Compound & Space group & Method & Remark & Result \\
\hline
TlAgBe$_{2}$Te$_{4}$ & I$\bar{4}$, tetragonal & PBEsol, harmonic & - & lowest Γ-point optical phonon frequency (PBEsol, negative if imaginary) 41 cm-1; ω$_{max}$(Γ) (PBEsol, no NAC) 468 cm-1; lowest cell-doubling zone-boundary phonon frequency from PBEsol (imaginary frequencies given as negative) 34 cm-1; most negative phonon frequency (PBEsol, 0 if no imaginary modes) 0 cm-1; PBEsol wavenumber of the highest phonon mode 471 cm-1; PBEsol mean phonon frequency ⟨ω⟩ 180 cm-1 \\
KNi3TlS2 & R-3m & the learned potential PET-OMATPES, at its own relaxed structure and not DFT's & - & volume after relaxation with a machine learning potential 21.01 Å³ per atom; ML-potential energy of formation for structures optimised with the same potential -0.511 eV atom⁻¹; ΔE$_{MLIP}$ vs. competing phases (all phases MLIP-relaxed) 60 meV atom⁻¹ \\
Sr4In2N & Cmmm & r²SCAN & - & atomic volume 30.1 Å³ per atom \\
SnWO$_{3}$F$_{2}$ & P1, triclinic & r²SCAN & - & mass per unit volume 5.78 g cm⁻³; energy above the convex hull of competing phases 53 meV atom⁻¹; cohesive energy per atom 5.38 eV atom⁻¹ \\
LiPd$_{3}$In & Pm$\bar{3}$m, cubic & r²SCAN & - & formation enthalpy -0.10 eV atom⁻¹ \\
AlPO$_{4}$ & Cc, monoclinic & HSE & - & theoretical smallest direct band-gap energy E$_{g}$,dir 7.61 eV \\
MoH$_{2}$ & Fm$\bar{3}$m, cubic & anisotropic Eliashberg theory in PBEsol & - & superconducting critical temperature T$_{c}$ (anisotropic Migdal–Eliashberg) 10.4 K \\
Si$_{3}$P$_{2}$ & C2/m, monoclinic & r²SCAN & - & atomic volume 21.9 Å³ per atom \\
Ti$_{5}$ZnSb$_{3}$ & P6$_{3}$/mcm, hexagonal & r²SCAN, for the best-conducting or the mean polarisation & above a zero of ε1 at 0.41 eV that is too damped to count & energy of the first plasmon for the polarisation of highest conductivity or averaged over polarisations 17.79 eV \\
Sc$_{2}$CSb & P6$_{3}$/mmc, hexagonal & r²SCAN & - & energy above the convex hull of competing phases 5 meV atom⁻¹; D(E$_{F}$) 0.27 per eV per atom \\
ThBeGa2Si & I4mm & r²SCAN & - & atomic volume 17.5 Å³ per atom \\
InTeI & P2$_{1}$/c, monoclinic & r²SCAN & - & m$_{h}$* along the heaviest direction 3.29 m_0; energy separation to the next band at the valence band maximum 0.08 eV; smallest vertical gap to the next band up among states near the conduction band edge 0.08 eV; smallest separation ΔE$_{min}$ to the next band for near-edge hole states 0.00 eV; average intralayer effective mass of electrons at the r²SCAN level 0.72 m_0 \\